{"compound": "IrSi (iridium monosilicide)", "space_group": "Pnma", "system": "0.2 atomic percent excess iridium", "method": "RPBE + transition-state theory with r2SCAN vibrations", "remark": "the same calculation in r2SCAN missed its lab check on diffusion in compounds; the perfect crystal would probably distort at 0 K; a lower path may exist; the crystal distorts easily, so it may depend on the cell; may not be converged with the cell's size", "Ea of Ir net-transport diffusivity (not tracer) at 300 °C, ∥ c [eV]": 1.87, "lg D of Ir parallel to c at 100 °C, mass-transport diffusivity rather than tracer diffusivity, D in cm² s⁻¹": -31.2, "lg D of Ir parallel to c at 300 °C, mass-transport diffusivity rather than tracer diffusivity, D in cm² s⁻¹": -22.4, "lg D of Ir parallel to c at 400 °C, mass-transport diffusivity rather than tracer diffusivity, D in cm² s⁻¹": -19.9}